Computed values

With r2SCAN+U+rVV10 shifted to the HSE06 gap, we obtain for H$_3$O$_5$V$_2$ (Cm) a n (λ = 589 nm, E at 23° to c) of 1.94, a refractive index along the b axis at 589 nm of 2.05 and a refractive index for 589 nm light polarised at an angle of 13° to the a-axis of 3.19.

Calculations on NaCuF$_4$ (sodium copper fluoride) (P2$_1$/c) with r2SCAN shifted to the HSE06 gap yield a n (λ = 589 nm, E at 32° to c) of 1.52, a refractive index along the b axis at 589 nm of 1.80 and a refractive index for 589 nm light polarised at an angle of 46° to the a-axis of 1.80.

With r2SCAN+rVV10 shifted to the HSE06 gap, we obtain for Sr$_2$LaAgSe$_4$ (strontium lanthanum silver selenide) (P2/m) a n (λ = 589 nm, E at 44° to c) of 2.57, a refractive index along the b axis at 589 nm of 2.61 and a refractive index for 589 nm light polarised at an angle of 25° to the a-axis of 2.62.

Calculations on TlInI$_2$ (thallium indium iodide) (Amm2) with r2SCAN+rVV10 shifted to the HSE06 gap yield an index of refraction along a at a wavelength of 589 nm of 3.43, a refractive index along the b axis at 589 nm of 3.08 and a refractive index at 589 nm for light polarized along c of 3.13.

Calculations on AgVF6 (R-3) with r2SCAN shifted to the HSE06 gap yield a n(E ⊥ c) at 589 nm of 2.92 and a refractive index at 589 nm for light polarized along c of 3.15.

Calculations on CdK$_2$O$_7$P$_2$ (C2/c) with r2SCAN shifted to the HSE06 gap yield a n (λ = 589 nm, E at 7° to c) of 1.62, a principal refractive index at 589 nm (axis close to the bc-plane normal) of 1.63 and a refractive index along the b axis at 589 nm of 1.64.

Calculations on CuFr$_5$O$_2$Te (P4/mmm) with r2SCAN+rVV10 shifted to the HSE06 gap yield a n(E ⊥ c) at 589 nm of 2.04 and a refractive index at 589 nm for light polarized along c of 2.08.

With r2SCAN+rVV10 shifted to the HSE06 gap, we obtain for AgMg$_2$AlTe$_4$ (silver magnesium aluminum telluride) (I$\bar{4}$2m) a n(E ⊥ c) at 589 nm of 2.69 and a refractive index at 589 nm for light polarized along c of 2.64.

Calculations on Li2AgScI6 (R3) with r2SCAN+rVV10 shifted to the HSE06 gap yield a n(E ⊥ c) at 589 nm of 2.28 and a refractive index at 589 nm for light polarized along c of 2.26.

With r2SCAN+U shifted to the HSE06 gap, we obtain for uranium(V) oxide (C2/c) a refractive index at 589 nm for light polarized along c of 2.04, a refractive index along the b axis at 589 nm of 2.11 and a refractive index at 589 nm normal to the bc plane of 2.17.

Calculations on AsCl$_6$MnRb (P312) with r2SCAN+U+rVV10 shifted to the HSE06 gap yield a n(E ⊥ c) at 589 nm of 1.95 and a refractive index at 589 nm for light polarized along c of 1.91.

Calculations on Ba$_3$ZnO$_4$ (barium zinc oxide) (R$\bar{3}$c) with r2SCAN shifted to the HSE06 gap yield a n(E ⊥ c) at 589 nm of 2.00 and a refractive index at 589 nm for light polarized along c of 1.98.